DFT results

r2SCAN gives Zn9Pt4Y11 [Cmmm, no. 65] a n(Y 4d) per atom summed over filled states of 2.4, a DOS-weighted average of E − E_F over occupied Y 4d states of -2.12 eV, a n(Pt 5d) per atom summed over filled states of 9.0, a DOS-weighted average of E − E_F over occupied Pt 5d states of -3.71 eV, a n(Zn 3d) per atom summed over filled states of 9.9 and a DOS-weighted average of E − E_F over occupied Zn 3d states of -7.20 eV.
r²SCAN+rVV10 gives SrSbS2F [P4/nmm, no. 129] an energy above the hull (EAH) of 38 meV/atom, an energy of cohesion of 4.32 eV atom⁻¹, a ρ of 4.49 g/cm3 and a formation energy E_f calculated with spin–orbit coupling (SOC) of -1.958 eV atom⁻¹.
r²SCAN+rVV10 gives Hf3CrSe8 [R-3m, no. 166] a mean atoms-in-molecules (AIM) charge on Cr of 1.25 e, a mean atoms-in-molecules (AIM) charge on Hf of 2.06 e and a mean atoms-in-molecules (AIM) charge on Se of -0.93 e.
r²SCAN+U gives PbMoB2O6 [R-3, no. 148] a magnetic moment per atom of 0.20 μB/atom.
r2SCAN predicts that Sc4AsSe2S [P2/m, no. 10] has a ΔE_f of -1.86 eV atom⁻¹.
r2SCAN gives RbTh2P3O12 [C2/c, no. 15] a m_e* of 29.00 m_0.
HSE06 gives Fe2LaCaO6 [Pmn21, no. 31] a maximum absolute local magnetic moment on Fe (atomic-sphere integration) of 3.80 Bohr magnetons and a maximum absolute local magnetic moment on O (atomic-sphere integration) of 0.14 Bohr magnetons.
r2SCAN predicts that Zr2TiZn6 [P6/mmm] has a mean atoms-in-molecules (AIM) charge on Zr of 1.32 e, a mean atoms-in-molecules (AIM) charge on Ti of 1.24 e and a mean atoms-in-molecules (AIM) charge on Zn of -0.65 e.
r²SCAN+rVV10 predicts that β-Cu2HgI4 [I-42m] has an electron density-of-states effective mass of 0.25 m_0, an effective conduction band density of states (300 K) of 3.2e+18 cm^-3, an energy separation to the next conduction band of 2.06 eV, an effective hole mass of 1.1 m_0, a density-of-states mass m_d* for holes of 2.6 m_0 and an effective density of states in the valence band at room temperature of 1.1e+20 cm^-3.
r²SCAN+U predicts that double perovskite TiCoPr2O6 has a n(Pr 5d) per atom summed over filled states of 1.2, a Pr 5d-band center vs. VBM (occupied states) of -3.35 eV, a n(Co 3d) per atom summed over filled states of 7.2, a Co 3d-band center vs. VBM (occupied states) of -2.53 eV, a n(Ti 3d) per atom summed over filled states of 1.9 and a Ti 3d-band center vs. VBM (occupied states) of -3.69 eV.
r2SCAN gives Ba2Cu6As3 [P-62m] a mean atoms-in-molecules (AIM) charge on Ba of 1.35 e, a mean atoms-in-molecules (AIM) charge on Cu of 0.05 e and a mean atoms-in-molecules (AIM) charge on As of -1.01 e.
r2SCAN gives the 193Ir Mössbauer spectrum of IrUGe [Pnma, no. 62] an Ir Mössbauer isomer shift with respect to iridium metal of 0.96 mm/s.